[PBEsol] Si: silicon with 2 C and 1 Ni added, and 1 Si removed, structure ec44d9: energy change from the start = 0.41 eV